DFT results

## MgAl2SnO6 (R3)
GGA-PBEsol results
compression modulus: 194 GPa

## Zn4Y3Sr (No. 123), La(Sr), 1/4 substitution
r²SCAN results
electronic DOS in a window of about ±0.4 eV centered on the Fermi energy: 0.743 states/eV per atom

## ordered Hf0.5Zr0.5S0.75Se1.25 (No. 1), V(S)^0 (site 3 of 3), 24 atoms per supercell
HISS results
calculated width of the largest electronic gap close to EF: 0.301 eV
calculated energy separation between the highest filled and lowest empty states: 0.000 eV
total spin moment ms of the cell: 2 μ_B
largest atomic spin magnetic moment: 0.413 μ_B

## Hf2Ge (I4/mcm)
MS0 results
electronic DOS in a window of about ±0.4 eV centered on the Fermi energy: 0.420 states/eV per atom

## (100) PbKF2Br surface (No. 63), 8.9 Å slab
HSE results
calculated VBM–CBM gap: 5.00 eV

## VTe3 (No. 11)
optPBE-vdW results
ΔEf: -0.17 eV/atom

## PdAu3Ag5Sn3 (P3m1), neutral Ag vacancy (site 3 of 5), 48-atom cell
WC results
electronic DOS in a window of about ±0.4 eV centered on the Fermi energy: 0.345 states/eV per atom

## SiSTe (P21/c), sheet, 2 layers
r2SCAN+D3(BJ) results
E_vac − E_VBM: 5.81 eV

## (001) Rh2B surface (No. 58), 7.9 Å slab
HISS+SOC results
calculated VBM–CBM gap: 0.00 eV

## MoTiS2Se2 (No. 6)
r2SCAN+rVV10 results
electronic DOS in a window of about ±0.4 eV centered on the Fermi energy: 0.237 states/eV per atom

## Ga6Ag5Mg (No. 12), Mg(Ag)^0 (next to 6 Ag and 6 Ga), 36 atoms per supercell
AM05 results
electronic DOS in a window of about ±0.4 eV centered on the Fermi energy: 0.340 states/eV per atom

## Bi3Sb2Te2 (C2/m), (100) surface, 14.4 Å film
MVS results
electronic DOS in a window of about ±0.2 eV centered on the Fermi energy: 0.219 states/eV per atom

## (001) SnMgSr surface (No. 62), 8.7 Å slab
r²SCAN results
E_vac − E_VBM: 2.51 eV

## Cd3SeTe2 (Cm), As substituting for Te (site 3 of 4), 1 in 12
PET-MAD-S 1.6 (machine-learned potential) results
substitution energy: 1.18 eV

## (001) NiIrO4 surface (No. 13), 7.5 Å slab
HSE results
net magnetic moment μ: 0.17 Bohr magnetons per atom

## mitrofanovite Pt3Te4 (No. 166), Zr(Pt) (next to 3 Pt and 3 Te), 1/12 substitution
HSE results
electronic DOS in a window of about ±0.4 eV centered on the Fermi energy: 0.298 states/eV per atom

## H2CoO2 (P-3m1), sheet, 3 layers
r²SCAN results
WF: 1.81 eV

## ZnSc3O (No. 221), Sc(Zn)^0, 40-atom host supercell, chemical potentials taken from the elemental phases
LDA results
remark: doubtful: it includes the strain energy of another functional's geometry
ΔEf: 2.06 eV

## Ni2RuMgC (No. 123), Co(Ru), 1/6 substitution
r2SCAN+rVV10 results
substitution energy: 0.35 eV

## MoNb2ZrS8 (No. 44)
rVV10 results
a-axis length: 3.379 Å
unit cell dimension b: 24.48 Å
c-axis length: 5.909 Å

## BaCu2Si (Pmmn), (010) surface, 13.1 Å film
r²SCAN results
γ_surf: 0.93 J m-2

## InIr2Ti2 (No. 127), V(Ti)^0, 30 atoms per supercell
r²SCAN results
mean radial shift ⟨Δr⟩ of the defect's first neighbours (negative if inward): -0.029 Å
greatest distance moved by any host atom: 0.082 Å

## HfPd3 (R-3m), (0001) surface, 11.5 Å film
r2SCAN+D3(BJ) results
WF: 4.91 eV

## AgY5 (No. 123)
vdW-DF3-opt1 results
cell volume per atom: 28.4 Å^3/atom